Simulation summary

GGA-PBE gives Hf₂MoMnAl₂ [Amm2, no. 38] (under biaxial strain of -1% in the (010) plane) a DOS near E_F (about ±0.4 eV) of 0.825 states/eV per atom, a spin polarisation in the vicinity of the Fermi level of -3.05 %, a highest spin moment of any atom of 2.417 μ_B, a strain energy per atom of 2.924 meV per atom and a mean in-plane stress (negative in compression) of -2.752 GPa.
LDA predicts that ordered Sn₀.₂₅Ge₀.₃₇₅Si₀.₃₇₅ [Cm, no. 8] (uniaxial strain ∥ [100]: -2.4%) has a DOS near E_F (about ±0.4 eV) of 0.061 states/eV per atom.
MS2 gives TaNb4CrN6 [P3m1] a DOS near E_F (about ±0.4 eV) of 0.284 states/eV per atom.
GGA-PBEsol predicts that Ti₃Nb₃Al₂C₄ [P3m1, no. 156] (under biaxial strain of +1.5% in the (0001) plane) has a DOS near E_F (about ±0.4 eV) of 0.330 states/eV per atom, a strain energy per atom of 6.347 meV per atom and a mean in-plane stress (negative in compression) of 5.388 GPa.
BLYP predicts that Hf₃Ti₂Ga₃ [P6₃/mcm, no. 193] (under biaxial strain of +1.6% in the (0001) plane) (remark: doubtful) has a DOS near E_F (about ±0.4 eV) of 0.939 states/eV per atom.
optB88-vdW predicts that Ge₇C [C2/m, no. 12] (under biaxial strain of +2.25% in the (001) plane) has a DOS near E_F (about ±0.4 eV) of 0.135 states/eV per atom.
PBE+D3(BJ) gives ordered Ta₀.₂₅Nb₀.₇₅Se₂ [P2/m, no. 10] a DOS near E_F (about ±0.4 eV) of 0.515 states/eV per atom.
LDA gives Ta₄GaTe₄Se₄ [F4̄3m, no. 216] (remark: doubtful) a DOS near E_F (about ±0.4 eV) of 0.419 states/eV per atom.